Simulation summary

Q: What does hybrid DFT (HSE06) give for B8 Cr1 Nb1 (C2/m, #12)?
A: The isotropic aggregate V_P is 11.04 km/s, the transverse acoustic velocity v_T in polycrystalline form is 6.940 km/s and the θ_D from the mean sound velocity is 1130 K.